Simulation summary

| crystal | space group | case | theory | remark | result | observed |
|---|---|---|---|---|---|---|
| TiCrC2 | R-3m | - | SevenNet-0 (machine-learned potential) | - | lowest optical-branch frequency at the BZ center (negative for an imaginary mode) 65.67 cm^-1 | - |
| AlIn2As3 | I-4m2 | uniaxial strain ε = -2% along [110] | DFT (PBEsol) | - | lowest optical-branch frequency at the BZ center (negative for an imaginary mode) 42.12 cm^-1 | - |
| zinc-blende aluminium nitride | - | -2% equibiaxial strain in (111) | PBE+D3(BJ)-ATM | - | lowest optical-branch frequency at the BZ center (negative for an imaginary mode) 674.7 cm^-1 | - |
| Ba2FeNbO6 | P4/mmm | - | CHGNet 0.3.0 (machine-learned potential) | not the ground state | lowest optical-branch frequency at the BZ center (negative for an imaginary mode) -142.1 cm^-1 | - |
| carbon | R-3m | - | DFT-LDA | - | lowest optical-branch frequency at the BZ center (negative for an imaginary mode) 16.51 cm^-1 | - |
| ordered Cd0.5Zn0.5Se | R3m | +2% equibiaxial strain in (0001) | PET-OMAD-S+D3(BJ) (machine-learned potential) | - | lowest optical-branch frequency at the BZ center (negative for an imaginary mode) 40.62 cm^-1 | - |
| ordered Hg0.5Zn0.5S | P3m1 | uniaxial strain ε = +3% along [11-20] | SevenNet-l3i5 (machine-learned potential) | - | lowest optical-branch frequency at the BZ center (negative for an imaginary mode) 43.42 cm^-1 | - |
| ordered Si0.25Ge0.75 | Cmcm | - | DFT-LDA | - | lowest optical-branch frequency at the BZ center (negative for an imaginary mode) 58.25 cm^-1 | - |
| Sb2Se2Te | - | nanosheet, -1.5% in-plane biaxial strain | MACE-MPA-0 (machine-learned potential) | - | lowest optical-branch frequency at the BZ center (negative for an imaginary mode) 46.87 cm^-1 | - |
| ordered LiTa0.5Nb0.5Se3 | R-3 | - | SevenNet-l3i5 (machine-learned potential) | - | lowest optical-branch frequency at the BZ center (negative for an imaginary mode) -60.73 cm^-1 | - |
| ordered KTa0.5Nb0.5O3 | P4/mmm | uniaxial strain ε = +3% along [100] | PET-OMat-S (machine-learned potential) | - | lowest optical-branch frequency at the BZ center (negative for an imaginary mode) -310.3 cm^-1 | - |
| ordered Si0.5Ge0.5 | Ama2 | uniaxial strain ε = +0.8% along [100] | GFN1-xTB (tight binding) | - | lowest optical-branch frequency at the BZ center (negative for an imaginary mode) 59.24 cm^-1 | - |
| TaSc2KO6 | P4mm | - | MACE-MPA-0 (machine-learned potential) | - | lowest optical-branch frequency at the BZ center (negative for an imaginary mode) -120.4 cm^-1 | - |
| rhombohedral potassium metaniobate | - | - | DFT (PBEsol) | - | lowest optical-branch frequency at the BZ center (negative for an imaginary mode) 179.4 cm^-1; average high-frequency dielectric constant 5.548; long-wavelength index of refraction (isotropic average) 2.356; birefringence (n_e − n_o) -0.090 | KNbO3 (Amm2): electronic permittivity 4.69, refractive index 2.33 (at 633 nm); KNbO3 (orthorhombic, Amm2): size of the birefringence 0.1323 (single crystal, at 1064 nm) |
| trimagnesium diphosphide | P-3m1 | - | PET-OMat-S+D3(BJ) (machine-learned potential) | - | lowest optical-branch frequency at the BZ center (negative for an imaginary mode) 169.6 cm^-1 | - |
| ordered AlP0.5As0.5 | R3m | -1.2% equibiaxial strain in (0001) | DFT (PBE) | - | lowest optical-branch frequency at the BZ center (negative for an imaginary mode) 88.66 cm^-1; average high-frequency dielectric constant 8.741 | - |
| InGa3As2Sb2 | P3m1 | +1.6% biaxial strain in the (0001) plane | PET-MAD-S 1.6 (machine-learned potential) | - | lowest optical-branch frequency at the BZ center (negative for an imaginary mode) 34.65 cm^-1 | - |
| PtPdCo2 | C2/m | - | MACE-MPA-0 (machine-learned potential) | - | lowest optical-branch frequency at the BZ center (negative for an imaginary mode) 97.55 cm^-1 | - |
| fluorite zirconium(IV) oxide | - | external pressure of 4 GPa | DFT (PBEsol) | - | lowest optical-branch frequency at the BZ center (negative for an imaginary mode) 264.7 cm^-1 | - |
| Ag3Cu3NAs | Pmmm | - | PET-OMAD-S (machine-learned potential) | - | lowest optical-branch frequency at the BZ center (negative for an imaginary mode) -250.6 cm^-1 | - |
| Co8NbTa2Ti | R3m | - | MACE-MPA-0 (machine-learned potential) | - | lowest optical-branch frequency at the BZ center (negative for an imaginary mode) 71.99 cm^-1 | - |
| WC-type NbN | P-6m2 | - | DFT (PBE) | - | lowest optical-branch frequency at the BZ center (negative for an imaginary mode) 505.0 cm^-1 | - |
| PbHfSr2O6 | Amm2 | - | MACE-MPA-0 (machine-learned potential) | - | lowest optical-branch frequency at the BZ center (negative for an imaginary mode) 30.42 cm^-1 | - |
| HfSSe | P3m1 | at 2 GPa | PBE+D3(BJ) | - | lowest optical-branch frequency at the BZ center (negative for an imaginary mode) 113.2 cm^-1 | - |
| Ba2AlNbO6 | Fm-3m | - | r2SCAN+rVV10 | - | lowest optical-branch frequency at the BZ center (negative for an imaginary mode) 141.9 cm^-1 | - |
| aurous bromide | P42/ncm | - | PBE+D3(BJ) | - | lowest optical-branch frequency at the BZ center (negative for an imaginary mode) 21.28 cm^-1; average high-frequency dielectric constant 6.323; long-wavelength index of refraction (isotropic average) 2.514 | - |
| Tl3Br2I | P-6m2 | +1% axial strain along [0001] at fixed cross-section | DFT (PBEsol) | - | lowest optical-branch frequency at the BZ center (negative for an imaginary mode) 28.06 cm^-1; average high-frequency dielectric constant 5.565; long-wavelength index of refraction (isotropic average) 2.359 | - |
| Ir3PdSiGe3 | Pm | - | MACE-MPA-0 (machine-learned potential) | - | lowest optical-branch frequency at the BZ center (negative for an imaginary mode) 73.94 cm^-1 | - |
| SiWSe5 | I4mm | - | PET-OMAD-S (machine-learned potential) | - | lowest optical-branch frequency at the BZ center (negative for an imaginary mode) -42.59 cm^-1 | - |
| CdMgPI | P3m1 | -0.5% equibiaxial strain in (0001) | PET-OMAD-S+D3(BJ) (machine-learned potential) | - | lowest optical-branch frequency at the BZ center (negative for an imaginary mode) 29.20 cm^-1 | - |
| AlYN2 | R-3m | - | PET-OMat-S (machine-learned potential) | - | lowest optical-branch frequency at the BZ center (negative for an imaginary mode) 155.6 cm^-1 | - |
| alpha-elemental boron | - | uniaxial strain ε = +1.5% along [1-100] | AM05 | - | lowest optical-branch frequency at the BZ center (negative for an imaginary mode) 485.0 cm^-1 | - |